Computed values

Si segregated at the Σ9 (114)[1-10] symmetric tilt grain boundary in fcc Ir (1 solute atom per 1.25 nm²) was studied in r2SCAN (remark: not checked against measurements; the parted cell's thin grains changed as it relaxed), where its ΔE_seg,FS from substitutional bulk Ir, minimum-energy site on either fracture surface, negative if bound equals -1.84 eV.